Calculated properties

formula  symmetry  case  method  E_ZPL (electron capture, initial charge -1) [eV]  reorganization energy for electron capture by the q = -1 defect [eV]  PL peak position for radiative electron capture by the -1 charge state [eV]  300 K emission peak width (FWHM) for capture of a CBM electron by the -1 charge state [eV]
YScO2(O2)  Cm  vacant O site, 2a site at (0.33, 0, 0.1)  r²SCAN with HSE06 band edges  2.89  1.05  1.84  0.66